DFT results

Compound, Symmetry, System, Theory, Remark, Result
Ge4Se3S, P-1, "P at an interstitial site (P_i), alloy with an ordered atomic arrangement", HSE06, a lower state may be missing; a charge may not be stable; a further charge may be stable; this method missed its lab check, maximum stable charge state 3 e
"GaN(10-10), with one OH on each top Ga and one H on each top N, after replacing 6.1 OH per nm² by Br", -, "reaction OH(surface) + HBr(g) → Br(surface) + H2O(g), 0.99 nm² cell", r²SCAN+rVV10, not checked against measurements, mean energy of reaction for building up this coverage from zero -0.41 eV; mean energy change of the reaction on going from 4.1 nm⁻² to this coverage -0.13 eV
"Cl-adsorbed Ru(10-10) (θ = 2.2 Cl/nm², initially adsorbate-free surface)", -, lateral cell area of 0.92 nm², r²SCAN+rVV10, its electronic state is in doubt; r2SCAN+rVV10's magnetism here may be an artefact, number of broken back bonds per cell 0
the gas-phase dissociative ionization e⁻ + Ti(MeCp)H3 → Ti(MeCp)H2 + H⁺ + 2 e⁻, -, -, r²SCAN-D4//ωB97X-D3(BJ), not checked against measurements, 0 K thermochemical threshold energy 16.12 eV
exchange reaction C2H2O4 + [WO2(C2O4)(OH)(H2O)]⁻ ⇌ H2O + [WO2(C2HO4)(C2O4)(H2O)]⁻ in aq. solution, -, "ligand, in any protonation state: oxalate", ωB97M-V/SMD//B3LYP-D4 with no outer waters, "not checked against measurements, and ωB97M-V/SMD's mean absolute error on binding constants is 9.3 log units", log Keq at 25 °C -2.5; ΔrG° at 25 °C 14.0 kJ mol⁻¹
short-circuited capacitor of tetragonal P4mm PbTiO3(001) with Ru-terminated RuAl(001) electrodes, -, "N = 16 cation planes, terminations TiO2 (bottom) and PbO (top), RuAl electrodes, CsCl structure, in-plane lattice set by the film, sharp interfaces, single domain", spin-polarized r²SCAN+rVV10 on geometries relaxed without spin, not checked against measurements; the electrode is strained by up to 8.0%; an energy is sensitive to spin, energy of the up-polarized state relative to the down-polarized state 0.16 J m⁻²
pristine Au(111), -, "ordered monolayer of the carboxylic acid C7HF5O2 (R-COOH → RCOO* + ½ H2, R = pentafluorophenyl)", BEEF-vdW on rev-vdW-DF2 geometries, this kind of calculation missed its lab check; without the herringbone reconstruction, "molecular areal density of lowest energy per molecule (candidates 2.75, 3.43 and 3.92) 3.92 molecules/nm²"
VSi2, P6222, "C migration by the interstitial mechanism, at the highest saddle for diffusion within the (001) plane, C next to 2 Si and 2 V", r2SCAN, -, "lower local-mode energy ħω_⊥ of carbon transverse to the path (frozen host) 76 meV; ħω of C (stiffer of two modes perpendicular to the path, fixed host) 101 meV"
a-In2O3, -, "O atom (bonded to 3 In; 3.54 Å from the defect) at interstitial H (charge +1; as a hydroxyl; nearest metals In at 2.7 Å, In at 2.7 Å, In at 2.7 Å, In at 3.2 Å and In at 3.8 Å)", HSE06 on r²SCAN geometries, such values missed their lab check; a learned potential made the glass; the structure isn't a minimum in HSE06, ¹⁷O quadrupolar coupling constant C_Q 6.07 MHz
surface obtained by adding 14.3 N atoms per nm² to bare Mo(110), -, "recoil ejection of N from the surface, outward normal impulse on an outermost nitrogen atom bound to the surface via 2 molybdenum neighbors, 0.84 nm² simulation cell at 0 K", r2SCAN, -, pre-kick mean N-Mo bond length to the surface 1.88 Å; pre-kick Bader charge of the kicked N -1.03 e; pre-recoil average Bader net charge of the molybdenum atoms bonded to it 1.38 e
reaction Ni(dmap)2* → Ni(CH3N(CH3)CHCH(CH3)O)(dmap)* + H* on Ni/Si-terminated NiSi(111) precovered with 2.6 N(CH3)2 per nm², -, "1.54 nm² cell, dmap: 1-dimethylamino-2-propoxide", RPBE//rev-vdW-DF2, "the layer rearranges into a higher form than its reference, and a lower one may exist; the reactant is unbound in this method, so this means little", energy barrier for the surface reaction from the adsorbed initial state 2.46 eV
CH3CCHC(CH2)O adsorbed on Al/Cu-terminated θ-CuAl2(101), -, -, RPBE//rev-vdW-DF2, the same calculation in rev-vdW-DF2 missed its lab check, "formation energy relative to CH4(g), H2O(g) and H2(g) 6.39 eV"